Calculated properties

product complex for the gas-phase ligand-exchange reaction NbF5 + SiCl(CH3)3 → NbClF4 + SiF(CH3)3, spin singlet by ωB97X-D3(BJ) => Nb-F distance (bond that the reaction breaks) 2.25 Å, Nb-F Mayer bond order (bond that the reaction breaks) 0.21, Si-Cl distance (bond that the reaction breaks) 4.14 Å, Si-Cl Mayer bond order (bond that the reaction breaks) 0.00, Nb-Cl distance (bond that the reaction forms) 2.32 Å, Nb-Cl Mayer bond order (bond that the reaction forms) 1.06
gas-phase formation of NbBrF4 and HF from NbF5 and HBr by protonolysis by ωB97X-D3(BJ) => Nb-F distance (reacting bond in the first reactant) 1.87 Å, Nb-F Mayer bond order (reacting bond in the first reactant) 0.93, Hirshfeld charge on the Nb in the first reactant 1.16 e, H-Br distance (reacting bond in the second reactant) 1.42 Å, H-Br Mayer bond order (reacting bond in the second reactant) 0.99
gas-phase formation of Nb(OH)4F and HF from Nb(OH)3F2 and H2O by protonolysis by ωB97X-D3(BJ) => Nb-F distance (reacting bond in the first reactant) 1.92 Å, Nb-F Mayer bond order (reacting bond in the first reactant) 0.82, Hirshfeld charge on the Nb in the first reactant 1.06 e, H-O distance (reacting bond in the second reactant) 0.96 Å, H-O Mayer bond order (reacting bond in the second reactant) 1.00